compound & space group & case & functional & result \\
\hline
Y$_{2}$Pt$_{6}$B & Fm$\bar{3}$m & - & DFT-PBEsol & lowest optical phonon at the zone centre (negative if imaginary) 76.19 cm⁻¹ \\
In4Se5S & Pm & - & hybrid DFT (HSE06) & lowest optical phonon at the zone centre (negative if imaginary) 17.94 cm⁻¹ \\
NaAlI4 & I-4 & on the lattice of CuAlI4 & DFT (r2SCAN) & lowest optical phonon at the zone centre (negative if imaginary) 30.28 cm⁻¹; mean electronic relative permittivity 3.486; long-wavelength refractive index (mean over directions) 1.867; birefringence (extraordinary less ordinary index) -0.003 \\
phi-AgIn$_{2}$ & I4/mcm & biaxially strained by -4.5% in the (110) plane & DFT (r2SCAN) & lowest optical phonon at the zone centre (negative if imaginary) 43.71 cm⁻¹ \\
Ag2Sc2SeSTe2 & P1 & on the lattice of Ag2In2SeSTe2 & hybrid DFT (HSE06) & lowest optical phonon at the zone centre (negative if imaginary) 30.29 cm⁻¹ \\
AlB$_{4}$N$_{5}$ & R3m & - & PET-OMat-S+D3(BJ) (machine-learned potential) & lowest optical phonon at the zone centre (negative if imaginary) 181.9 cm⁻¹; mean lattice thermal conductivity at 300 K 190.8 W/(m K); lattice thermal conductivity across the c axis at 300 K 248.1 W/(m K); mean lattice thermal conductivity at 300 K with a single isotope of each element 231.5 W/(m K) \\
CuAl2AsS2 & I-4m2 & on the lattice of CuAl2AsSe2 & hybrid DFT (HSE06) & lowest optical phonon at the zone centre (negative if imaginary) 66.45 cm⁻¹ \\
ordered GeS$_{1.5}$Se$_{0.5}$ & Pm & - & rVV10 & lowest optical phonon at the zone centre (negative if imaginary) 83.27 cm⁻¹ \\